Crystal; Space group; Case; Theory; Remark; Result
elemental tantalum; Im-3m, No. 229; kink in a ledge lying along [1-11] on the (110) surface plane, kinked (11 7 -2) surface without reconstruction, kink separation 7.6 Å, terraces of width 9.0 Å, 13-coordinate tantalum atom counting bonds up to 3.41 Å; DFT (PBEsol); -; "atomic shift from the bulk-truncated position perpendicular to the vicinal plane (positive toward the vacuum) -0.10 angstrom; average change from bulk in the lengths of bonds to neighboring atoms -1.1 %; occupied d-band center relative to the Fermi level -1.85 eV"
aluminum monophosphide(100) slab; F-43m, No. 216; relaxed 1×1 slab with Al and P terminations, thickness 19.2 Å, interlayer spacing at the cut 1.37 Å, outermost Al of the Al-terminated surface; DFT (r2SCAN); may depend on the slab's thickness; "z − z_bulk (z along the outward surface normal) 0.02 angstrom; magnitude of the lateral shift from the unrelaxed bulk position 0.01 angstrom; QTAIM atomic charge 1.10 e; closest Al-P contact 2.38 angstrom; on-site magnetic moment m 0.16 Bohr magnetons"
Cu3Sn(100) slab; Pmmn, No. 59; D0a structure, axes b < c < a, 16.4 Å slab, relaxed in the 1×1 cell, cut between atomic planes 1.35 Å apart, with Cu and Sn outermost on one side and Cu on the other, on the side cut with Cu and Sn outermost, for the Cu atom 1.45 Å below the outermost atom; DFT (r2SCAN); -; "z − z_bulk (z along the outward surface normal) 0.03 angstrom; magnitude of the lateral shift from the unrelaxed bulk position 0.06 angstrom; QTAIM atomic charge -0.11 e; shortest Cu-Cu interatomic distance 2.575 angstrom"
Co; Fm-3m; kink in the B step (close-packed, with a triangular microfacet) on the (111) surface, unreconstructed, from the vicinal (9 11 5) surface with kinks 6.1 Å apart and terraces 7.1 Å wide, for the Co atom with 8 neighbours within 2.94 Å; DFT (PBEsol); -; "atomic shift from the bulk-truncated position perpendicular to the vicinal plane (positive toward the vacuum) -0.09 angstrom; average change from bulk in the lengths of bonds to neighboring atoms -1.5 %; occupied d-band center relative to the Fermi level -2.03 eV; on-site magnetic moment m 1.74 Bohr magnetons"
elemental rhodium; Fm-3m, No. 225; kink in a ledge lying along [1-10] on the (110) surface plane, unreconstructed, from vicinal (15 17 -3), kink spacing 8.0 Å, terrace width 10.1 Å, averaged over Rh atoms with coordination number 7 (cutoff 3.20 Å); DFT (PBEsol); -; "atomic shift from the bulk-truncated position perpendicular to the vicinal plane (positive toward the vacuum) -0.12 angstrom; average change from bulk in the lengths of bonds to neighboring atoms -2.0 %; occupied d-band center relative to the Fermi level -2.36 eV"
BeCu(100) slab; Pm-3m, No. 221; Be atom 1.28 Å below the topmost atom on the Cu-terminated face of a relaxed 16.0 Å thick (1×1) slab, opposite face Be-terminated, cleaved between planes 1.34 Å apart; DFT (r2SCAN); -; "z − z_bulk (z along the outward surface normal) 0.00 angstrom; magnitude of the lateral shift from the unrelaxed bulk position 0.00 angstrom; QTAIM atomic charge 1.40 e; closest Be-Cu contact 2.283 angstrom"
nickel disilicide; -; open step edge parallel to [11-2] between (111) terraces, fluorite-type, stepped (597) surface, no reconstruction, full Si-Ni-Si terrace termination, terrace width = 13.3 Å, step height = 1 layer, minimum-energy edge (PBEsol, mid-range μ), CN_min = 5 (Si), stoichiometric, values for Ni with CN = 5 (r_cut = 2.80 Å); DFT (PBEsol); -; "atomic shift from the bulk-truncated position perpendicular to the vicinal plane (positive toward the vacuum) -0.20 angstrom; average change from bulk in the lengths of bonds to neighboring atoms -2.9 %; occupied d-band center relative to the Fermi level -2.51 eV"